With DFT-PBE, we obtain for the (110) surface of Fe2CoNi in P4/mmm (5.1 Å film) a work function Φ of 4.40 eV.

With rigid-ion Morse (force field), we obtain for the (11-20) face of MgNiO2 in #166 (8.9 Å thick) a surface energy γ of 2.04 J m-2.

Calculations on the (11-20) face of InGa2As3 in #156 (8.3 Å thick) with DFT-PBE yield a surface energy γ of 0.47 J m-2.

Calculations on I_Se (next to 3 W) in TaWSe4 in #187 (site fraction 1/16) with PBE+D3(BJ) yield a unit cell dimension a of 3.362 Å, a length of lattice vector c of 12.66 Å, a mean distance between the dopant and its 3 nearest neighbours of 2.746 Å and a ΔV/V (per-atom volumes) of 0.226 %.

Calculations on the (11-20) surface of AlB2-type MgB2 in P6/mmm (7.6 Å film) with DFT (LDA) yield a work function Φ of 4.67 eV.

With r²SCAN+rVV10, we obtain for neutral v_Ta (site 2 of 2) in TaC in #186 (calculated in a cell of 32 atoms) an electronic density of states near the Fermi level (within about 0.4 eV) of 0.344 states/eV per atom.

Calculations on BiSbTe2Se in #160 with PBE+D3(BJ) (remark: doubtful: the gap is so narrow that the bands may be inverted) yield a mh* (harmonic average over directions) of 0.076 m₀.

Calculations on neutral v_Se in B1 SrSe (calculated in a cell of 32 atoms) with DFT-r2SCAN yield an average outward movement of the atoms coordinating the defect site of -0.013 Å and a max. displacement of host atoms of 0.013 Å.